When cubic In2 Ni1 in Fm3̄m, No. 225 (lattice parameters set to PdIn₂ values) is calculated with LDA, the DOS within ~0.2 eV of E_F is 0.473 states/eV per atom, the average electron speed at the Fermi level is 9.197 10⁵ m/s and the maximum site-projected spin moment is 0.000 Bohr magnetons.

When rhombohedral Cu2 La1 Pt1 in R3m, No. 160 (lattice parameters set to LaNiCu₂ values) is calculated with HSE06, the DOS within ~0.2 eV of E_F is 0.322 states/eV per atom and the average electron speed at the Fermi level is 5.932 10⁵ m/s.